Simulation summary

| Crystal | Space group | System | Theory | Computed smallest direct gap [eV] |
|---|---|---|---|---|
| TiGeO4 | I-4m2 | -2.4% biaxial strain in the (110) plane | SG4 | 2.574 |